Computed values

| Formula | Case | Method | Remark | Result |
|---|---|---|---|---|
| gaseous P(iPr)3 | name: triisopropylphosphine | B2GP-PLYP-D3(BJ)//ωB97X-D3(BJ) | not checked against measurements | adiabatic ionisation energy 7.15 eV |
| o-phase Hf0.5Zr0.5O2 MIM stack with TiN(111) as both electrodes | O atom (bonded to 3 Ti at 2.06 to 2.54 Å and 2 Hf at 2.17 to 2.27 Å; 2.6 Å from the defect's centre; 1.5 Å outside the electrode's outer plane that the polarization points away from) at interstitial H (1.8 Å into the orthorhombic Hf0.5Zr0.5O2 from the electrode's outer plane that the polarization points away from) in a stack | LAK ΔSCF on r²SCAN geometries | atoms' shifts narrowly missed their lab check; one small model of the interface; the stack's own moments are left out | O 1s core-level shift relative to the same atom in the defect-free structure -0.15 eV |
| amorphous In-Ga oxide (In:Ga = 3:1) | Ga atom (bonded to 4 O; 3.67 Å from the defect) at an O vacancy (charge +2; the missing O was bonded to 3 In and 1 Ga; nearest metals In at 2.1 Å, Ga at 2.4 Å, In at 2.5 Å, In at 2.7 Å and Ga at 3.3 Å) | LAK on r²SCAN geometries | such values missed their lab check; a learned potential made the glass | ⁷¹Ga NMR quadrupolar coupling parameter C_Q -23.8 MHz |
| gaseous MoCp2(NH2)2 | name: diamidobis(cyclopentadienyl)molybdenum | binary-encounter-Bethe (BEB) theory on G0W0 levels//ωB97X-D3(BJ) | not checked against measurements | k_iz (Maxwellian, T_e = 2 eV) 3.1e-15 m³/s; k_iz (Maxwellian, T_e = 3 eV) 1.6e-14 m³/s; k_iz (Maxwellian, T_e = 5 eV) 7.4e-14 m³/s; k_iz (Maxwellian, T_e = 10 eV) 3.1e-13 m³/s |
| bare InAs(110) | etch step Br2(g) → Br (on 1 As) + Br (on 1 In) (Br2 breaking its Br-Br bond), 1.57 nm² cell | r²SCAN+rVV10 | charges from the smooth valence density | total Bader charge of the gas-derived atoms in the adsorbed product state -0.94 e |
| conversion of adsorbed O3 to adsorbed O2 plus adsorbed oxygen on Ru(10-15) covered beforehand by 1.2 DMPD per nm² | 1.69 nm² cell, dmpd: 2,4-dimethylpentadienyl | rev-vdW-DF2 | not checked against measurements; an adsorbed state may be short-lived; it may split as it lands | energy of reaction with all species adsorbed separately -3.34 eV |
| In-Zn-O in the amorphous phase (In:Zn at. ratio 2:1) | O atom (bonded to 3 In and 1 Zn; 2.87 Å from the defect) at interstitial H (charge -1; as H on metal; nearest metals Zn at 1.7 Å, In at 2.1 Å, In at 2.2 Å, In at 3.0 Å and In at 3.0 Å) | r2SCAN | such values missed their lab check; a learned potential made the glass; usually not the lowest form at this charge | ¹⁷O quadrupole coupling constant (C_Q) -1.82 MHz; η (EFG) 0.66 |
| extra scandium atom in porous organosilicate glass (SiCOH) with a 2:3 methyl-to-Si ratio | net charge +1, mean of per-cell minimum-energy sites | r2SCAN | this method missed its lab check; the glass is a bond-switching model | first-neighbour distance of the Sc atom 1.90 Å |